Calculated properties

We ran PBEsol on Si7C3 (No. 44) (at 16 gigapascals) and found that its density is 3.303 g/cm³, its mean distance to the nearest neighbour is 1.939 Å, its shortest distance from C to its first shell of neighbours is 1.566 Å, its longest distance from C to its first shell of neighbours is 1.865 Å and its change in volume is -17.67 %.
We ran PBE+D3(BJ) on SbInSeTe2 (No. 160) and found that its volume is 29.0 Å³ per atom.
Experiment gives SiC (3C, F-43m) a Debye temperature of 1200 K. Experiment gives SiC (4H, P63mc) a Poisson's ratio of 0.14 (single crystal, 298 K). Experiment gives SiC (phase not stated) a longitudinal speed of sound of 12200 m/s, or 12.2 km/s (ceramic, density 3.1 g/cm3, acoustic microscopy pulse echo) and a transverse speed of sound of 7485 m/s, or 7.485 km/s (ceramic). We ran PBE+D4 on SiC (No. 166) and found that its elastic constant C33 is 515.6 GPa, its elastic constant C44 is 127.4 GPa, its Poisson's ratio (Hill average) is 0.165, its longitudinal speed of sound in a polycrystal is 11.79 km/s, its transverse speed of sound in a polycrystal is 7.463 km/s and its elastic Debye temperature is 1104 K.
When ZnPbSTe (No. 160) is calculated with PBEsol (remark: doubtful), the hole mass (harmonic mean over directions) is 0.353 m_e.